Simulation summary

PBE0@PBE run on Al3As2Sb [P3m1, #156], -4.5% biaxial strain in the (11-20) plane, other dimensions held finished: calculated band gap E_g = 1.49 eV
PET-OMAD-S (machine-learned potential) run on Ba2YTaO6 [Fm-3m, #225] finished: VRH shear modulus G = 79.23 GPa, isotropic Young's modulus in the Voigt–Reuss–Hill (VRH) scheme = 200.5 GPa, elastic constant C11 = 291.5 GPa, elastic constant C12 = 68.07 GPa, elastic constant C44 = 62.78 GPa, isotropic Poisson ratio (VRH) = 0.266
PET-OMAD-S (machine-learned potential) run on Pd3Cu [Cmmm, #65], +0.8% biaxial strain in the (001) plane finished: energy relative to the unstrained structure = 1.457 meV per atom, average in-plane stress (tensile positive) = 2.096 GPa
PBE+U run on Ba2CrAsO6 [Fm-3m, #225] finished: average volume per atom = 12.6 Å^3/atom